We ran r2SCAN+U shifted to the HSE06 gap on LuCrF6 in Fm-3m and found that its refractive index at long wavelengths is 1.44, its electronic permittivity is 2.09, its refractive index at 589 nm is 1.45, its Abbe number is 71, its onset of direct absorption at 1 per μm is 6.96 eV and its calculated onset above band gap is 0.91 eV.

We ran r2SCAN+rVV10 shifted to the HSE06 gap on C₁₀H₁₀O₄ in P1̄ and found that its refractive index at long wavelengths is 1.88, its electronic permittivity is 3.54, its refractive index at 589 nm is 2.07, its birefringence at long wavelengths is 0.421, its birefringence at 589 nm is 0.546 and its onset of direct absorption at 1 per μm is 2.45 eV.

We ran r2SCAN shifted to the HSE06 gap on RbSr₂IrO₅ in Immm and found that its refractive index at long wavelengths is 2.86, its electronic permittivity is 8.20, its birefringence at long wavelengths is 1.640, its birefringence at 589 nm is 2.186, its onset of direct absorption at 1 per μm is 1.37 eV and its calculated onset above band gap is 0.01 eV.

When zinc selenogallate (ZnGa₂Se₄) in P4̄2m is calculated with r2SCAN shifted to the HSE06 gap, the refractive index at long wavelengths is 2.58, the electronic permittivity is 6.67, the refractive index at 589 nm is 2.82, the birefringence at long wavelengths is 0.022, the birefringence at 589 nm is 0.008 and the onset of direct absorption at 1 per μm is 2.24 eV.

When TiO(SeO₄) in Pnma is calculated with r2SCAN shifted to the HSE06 gap, the refractive index at long wavelengths is 1.89, the electronic permittivity is 3.59, the refractive index at 589 nm is 1.96, the birefringence at long wavelengths is 0.168, the birefringence at 589 nm is 0.201 and the Abbe number is 19.

When BaCd₂F₆ in P3̄1m is calculated with r2SCAN shifted to the HSE06 gap, the refractive index at long wavelengths is 1.48, the electronic permittivity is 2.18, the refractive index at 589 nm is 1.49, the birefringence at long wavelengths is 0.012, the birefringence at 589 nm is 0.013 and the Abbe number is 74.

We ran r2SCAN+U+rVV10 shifted to the HSE06 gap on CsLiVCl₆ in P312 and found that its refractive index at long wavelengths is 1.81, its electronic permittivity is 3.26, its refractive index at 589 nm is 1.91, its birefringence at long wavelengths is 0.005, its birefringence at 589 nm is 0.027 and its onset of direct absorption at 1 per μm is 2.50 eV.

When potassium tetrahydroborate (KBH₄) in R3̄m is calculated with r2SCAN shifted to the HSE06 gap, the refractive index at long wavelengths is 1.51, the electronic permittivity is 2.29, the refractive index at 589 nm is 1.53, the birefringence at long wavelengths is 0.004, the birefringence at 589 nm is 0.004 and the Abbe number is 51. Measurements on KBH4 (Fm-3m) find a refractive index of 1.49 (at 589 nm).

When NHS₂O₄F₂ in P2₁ is calculated with r2SCAN+rVV10 shifted to the HSE06 gap, the refractive index at long wavelengths is 1.55, the electronic permittivity is 2.39, the refractive index at 589 nm is 1.56, the birefringence at long wavelengths is 0.063, the birefringence at 589 nm is 0.066 and the Abbe number is 78.

When C₁₁H₁₁N₃O₂ in P1̄ is calculated with r2SCAN+rVV10 shifted to the HSE06 gap, the refractive index at long wavelengths is 2.03, the electronic permittivity is 4.13, the refractive index at 589 nm is 2.62, the birefringence at long wavelengths is 0.968, the birefringence at 589 nm is 1.968 and the onset of direct absorption at 1 per μm is 1.98 eV.

We ran r2SCAN shifted to the HSE06 gap + SOC on Bi₃PoCl₇ in P3m1 and found that its refractive index at long wavelengths is 2.45, its electronic permittivity is 6.02, its refractive index at 589 nm is 3.31, its birefringence at long wavelengths is 0.184, its birefringence at 589 nm is 1.008 and its onset of direct absorption at 1 per μm is 1.97 eV.

We ran r2SCAN+rVV10 shifted to the HSE06 gap on GdSeBr in Pmmn and found that its refractive index at long wavelengths is 2.24, its electronic permittivity is 5.02, its refractive index at 589 nm is 2.37, its birefringence at long wavelengths is 0.187, its birefringence at 589 nm is 0.260 and its Abbe number is 12.

We ran r2SCAN+rVV10 shifted to the HSE06 gap on GaSiSe₃ in P3̄1m and found that its refractive index at long wavelengths is 2.94, its electronic permittivity is 8.67, its refractive index at 589 nm is 3.47, its birefringence at long wavelengths is 0.416, its birefringence at 589 nm is 0.666 and its onset of direct absorption at 1 per μm is 2.20 eV.

We ran r2SCAN shifted to the HSE06 gap on SrCu3Ti4O12 in Im-3 and found that its refractive index at long wavelengths is 2.35, its electronic permittivity is 5.54, its refractive index at 589 nm is 2.46, its Abbe number is 17, its onset of direct absorption at 1 per μm is 3.56 eV and its calculated onset above band gap is 0.32 eV.

When C₁₀H₁₆N₂O₉S₃ in P1̄ is calculated with r2SCAN+rVV10 shifted to the HSE06 gap, the refractive index at long wavelengths is 1.68, the electronic permittivity is 2.82, the refractive index at 589 nm is 1.70, the birefringence at long wavelengths is 0.122, the birefringence at 589 nm is 0.132 and the Abbe number is 45.

We ran r2SCAN shifted to the HSE06 gap on Sr₄Hf₃TiO₁₂ in P1̄ and found that its refractive index at long wavelengths is 2.01, its electronic permittivity is 4.06, its refractive index at 589 nm is 2.06, its birefringence at long wavelengths is 0.014, its birefringence at 589 nm is 0.015 and its Abbe number is 33.